DFT results

Task: estimate the DFT (LDA) result for tetragonal Hf5ZrRh4Cu2 (I4/mmm) (remark: doubtful: it includes the strain energy of another functional's geometry).
Answer: energy of mixing from Hf3Rh2Cu and Zr3Rh2Cu in the P4/mmm structure 6.893 meV/atom